Calculated properties

We ran PBE+D3(BJ) on trigonal ordered WS0.75Se1.25 in P3m1 (-1.5% biaxial strain in the (0001) plane) and found that its ε⊥ (normal to the (0001) plane) is 0.543 %.
When InGaP2 in P3m1 (-4.5% biaxial strain in the (0001) plane) is calculated with PBEsol, the ε⊥ (normal to the (0001) plane) is 2.271 %.
We ran PBE+D3(BJ) on hexagonal tantalum tungsten selenide TaWSe4 in P-6m2 (+1.5% biaxial strain in the (0001) plane) and found that its ε⊥ (normal to the (0001) plane) is -0.944 %.
When hexagonal ordered W0.25Mo0.75Te2 in P-6m2 (-2.4% biaxial strain in the (0001) plane) is calculated with rev-vdW-DF2, the ε⊥ (normal to the (0001) plane) is 1.275 %.
We ran LDA on hexagonal AlB2N3 in P63mc (+1% biaxial strain in the (0001) plane) and found that its ε⊥ (normal to the (0001) plane) is -0.249 %.
When gamma-GaSe in R3m (-0.75% biaxial strain in the (0001) plane) is calculated with PBE+D3(BJ), the ε⊥ (normal to the (0001) plane) is 0.489 %.
We ran PBE on trigonal ordered ZnS0.5Se0.5 in P3m1 (+1% biaxial strain in the (0001) plane) and found that its ε⊥ (normal to the (0001) plane) is -0.580 %.
When rhombohedral BaPb3 intermetallic in R-3m (-0.75% biaxial strain in the (0001) plane) is calculated with r2SCAN, the ε⊥ (normal to the (0001) plane) is 0.422 %.
When HfZrMo4N6 in P312 (-0.5% biaxial strain in the (0001) plane) is calculated with r2SCAN, the ε⊥ (normal to the (0001) plane) is 0.248 %.
We ran PBE+D3(BJ) on rhombohedral Bi2Se3 in R-3m (-0.8% biaxial strain in the (0001) plane) and found that its ε⊥ (normal to the (0001) plane) is 0.849 %.
When hexagonal ordered Ta0.2Nb0.8N in P-6m2 (+1% biaxial strain in the (0001) plane) is calculated with PBEsol, the ε⊥ (normal to the (0001) plane) is -0.357 %.
We ran PBE on rhombohedral magnesium iron oxide MgFeO3 in R-3 (+4.5% biaxial strain in the (0001) plane) and found that its ε⊥ (normal to the (0001) plane) is -3.294 %.
We ran PBEsol on In2Ga3N5 in R3m (-1% biaxial strain in the (0001) plane) and found that its ε⊥ (normal to the (0001) plane) is 0.526 %.
We ran PBEsol on hexagonal titanium chromium molybdenum nitride Ti3CrMo2N6 in P-6 (-1.5% biaxial strain in the (0001) plane) and found that its ε⊥ (normal to the (0001) plane) is 0.778 %.
When rhombohedral lithium bismuth titanium oxide LiBiTi2O6 in R3 (+3% biaxial strain in the (0001) plane) is calculated with PBEsol, the ε⊥ (normal to the (0001) plane) is -1.460 %.
When trigonal strontium cadmium zinc arsenide SrCdZnAs2 in P3m1 (+2% biaxial strain in the (0001) plane) is calculated with PBEsol, the ε⊥ (normal to the (0001) plane) is -1.488 %.
We ran PBE on hexagonal NiCo2SiGe in P-6m2 (-3% biaxial strain in the (0001) plane) and found that its ε⊥ (normal to the (0001) plane) is 2.160 %.
We ran PBE+D3(BJ) on hexagonal SbVSe4 in P-6m2 (-2% biaxial strain in the (0001) plane) and found that its ε⊥ (normal to the (0001) plane) is 1.345 %.
When trigonal In2Al2N3Sb in P3m1 (-2% biaxial strain in the (0001) plane) is calculated with r2SCAN+D3(BJ), the ε⊥ (normal to the (0001) plane) is 0.576 %.
When trigonal Si6GeSn5 in P3m1 (-1% biaxial strain in the (0001) plane) is calculated with PBE, the ε⊥ (normal to the (0001) plane) is 0.340 %.
We ran rVV10 on trigonal ScGe2InTe5 in P3m1 (+0.5% biaxial strain in the (0001) plane) and found that its ε⊥ (normal to the (0001) plane) is -0.415 %.
When NaInO2 in R-3m (+0.8% biaxial strain in the (0001) plane) is calculated with PBE, the ε⊥ (normal to the (0001) plane) is -0.452 %.
When rhombohedral manganese titanium oxide MnTiO3 in R3c (+3% biaxial strain in the (0001) plane) is calculated with r2SCAN, the ε⊥ (normal to the (0001) plane) is -2.563 %.
When Nb2CAs MAX phase (-1.2% biaxial strain in the (0001) plane) is calculated with r2SCAN, the ε⊥ (normal to the (0001) plane) is 1.060 %.
When trigonal lead hafnium zirconium oxide Pb3HfZr2O9 in P3m1 (+3% biaxial strain in the (0001) plane) is calculated with PBEsol, the ε⊥ (normal to the (0001) plane) is -2.573 %.
We ran LDA on hexagonal Pd3Sn intermetallic in P-6m2 (+2.4% biaxial strain in the (0001) plane) and found that its ε⊥ (normal to the (0001) plane) is -2.550 %.
When trigonal ordered Ga0.5Al0.5As in P3m1 (-2.4% biaxial strain in the (0001) plane) is calculated with PBEsol, the ε⊥ (normal to the (0001) plane) is 1.162 %.
We ran PBEsol on rhombohedral indium gallium aluminum oxide In2GaAlO6 in R3 (+2% biaxial strain in the (0001) plane) and found that its ε⊥ (normal to the (0001) plane) is -1.564 %.
We ran PBEsol on Zn5SSe4 in R3m (-0.5% biaxial strain in the (0001) plane) and found that its ε⊥ (normal to the (0001) plane) is 0.316 %.
We ran PBEsol on trigonal HfZrTi2Nb2N6 in P3m1 (-2.4% biaxial strain in the (0001) plane) and found that its ε⊥ (normal to the (0001) plane) is 2.195 %.
We ran PBE+D3(BJ) on trigonal WSnS3Se in P3m1 (-1% biaxial strain in the (0001) plane) and found that its ε⊥ (normal to the (0001) plane) is 0.653 %.
When rhombohedral ordered Ga0.75Al0.25P in R3m (+1.2% biaxial strain in the (0001) plane) is calculated with PBE, the ε⊥ (normal to the (0001) plane) is -0.511 %.